non-crystalline Si2N2O with functional groups at areal densities of 1.7 nm⁻² (NH2), 3.4 nm⁻² (OH) and 3.4 nm⁻² (NH), etch step (*NH)2(*O)SiF + HF(g) + HF(g) → (*NH)(*O)SiF2 + *NH2 + HF(g) (HF breaking the Si-N back bond, with a second HF as the proton's relay), cleaving the 1.71 Å bond of the Si initially bound to F, O, N and N at 1.59, 1.64, 1.69 and 1.71 Å, respectively, 1.18 nm² slab cell
functional: HSE06-D3(BJ)//r2SCAN+rVV10
remark: not checked against measurements; a proton is already shared or passed in the adsorbed state; one patch of a glass that a learned potential made; one site of one small amorphous model; the surface is metastable, as it has a lower form
co-adsorption energy of both molecules before reaction (negative if bound): -1.59 eV

β-Si3N4(0001) with 6.0 × 10¹⁴ Cl/cm² and 6.0 × 10¹⁴ NH/cm², etch step (*N)SiCl3 + HCl(g) + H2O(g) → *NH + H2O(g) + SiCl4(g) (HCl breaking the last Si-N back bond, with H2O as the proton's relay; once the site has reacted with 2 HCl), A_cell = 1.50 nm²
functional: HSE06-D3(BJ)//r2SCAN+rVV10 with a CCSD(T) cluster correction
remark: not checked against measurements; includes the strain of a crowded layer
co-adsorption energy of both molecules before reaction (negative if bound): -0.56 eV
reaction energy (from the separated reactants to the separated products): -0.87 eV
reaction energy (from the separated reactants to the adsorbed products, before desorption): -1.72 eV
desorption energy of both gaseous products: 0.85 eV

a-SiO2 slab carrying 1.4 free OH per nm² of surface, etch step (*O)3SiF + HF(g) + H2O(g) → (*O)2SiF2 + *OH + H2O(g) (HF breaking the Si-O back bond, with H2O as the proton's relay), Si site with initial bond lengths Si-F 1.58 Å and Si-O 1.63, 1.63, 1.65 Å, breaking the 1.65 Å bond, 1.45 nm² cell
functional: rev-vdW-DF2//r2SCAN+rVV10
remark: not checked against measurements; one patch of a glass that a learned potential made; one site of one small amorphous model; the surface is metastable, as it has a lower form
co-adsorption energy of both molecules before reaction (negative if bound): -1.07 eV
reaction energy (from the separated reactants to the separated products, at the best site found): -1.83 eV

Ge(111), with one H on each top Ge atom, etch step (*Ge)GeCl3 + HF(g) + H2O(g) → *GeH + GeCl3F(g) + H2O(g) (HF breaking the last Ge-Ge back bond, with H2O as the proton's relay), 1.25 nm² cell
functional: rev-vdW-DF2//r2SCAN+rVV10
remark: not checked against measurements
co-adsorption energy of both molecules before reaction (negative if bound): -0.85 eV
reaction energy (from the separated reactants to the separated products): 0.62 eV
reaction energy (from the separated reactants to the adsorbed products, before desorption): 0.16 eV
desorption energy of both gaseous products: 0.46 eV